r2SCAN predicts that GeSi5 (P2) has a calculated largest eigenvalue gap in the neighborhood of the Fermi level of 0.663 eV and a calculated energy separation between the highest filled and lowest empty states of 0.663 eV. r2SCAN gives the (11-20) surface of K4NaAt5 (R-3m) (5.0 Å film) a conduction band minimum below the vacuum level of 1.9 eV. LDA predicts that W2S3Te (C2/m) (remark: doubtful: it includes the strain energy of another functional's geometry) has a heat of formation of -0.8 eV/atom. PBEsol gives RhZrSc4(110) (C2/m) (6.3 Å slab) a density of electronic states g(E) within roughly 0.2 eV on either side of the Fermi level of 1.168 states/eV per atom. PBEsol gives a (010)-oriented film of VCa2O4 (~14 Å thick, indexed on the ordered crystal's axes, outermost Ca replaced by Mg) a conduction band minimum below the vacuum level of 3.5 eV. EAM (force field) predicts that Pt2NiCo (P-1) has a Hill-averaged shear modulus GH of 57.91 GPa, a Hill Young's modulus EH of 159.8 GPa, a largest normal-mode wavenumber at the simulation cell's Brillouin-zone center of 255.0 cm^-1, a mixing enthalpy with respect to C2/m NiPt and C2/m CoPt of 0.983 meV atom⁻¹, a νH of 0.380 and a speed of sound (longitudinal, polycrystalline) of 4.255 km s⁻¹. r2SCAN gives Hg3CdSeSTe2 (Pm) a heat of formation of -0.3 eV/atom. BEEF-vdW predicts that a rhenium dopant on a manganese site (Re_Mn) in RuMnNbTi (P4mm) (1 out of 8) has a density of electronic states g(E) within roughly 0.4 eV on either side of the Fermi level of 0.413 states/eV per atom.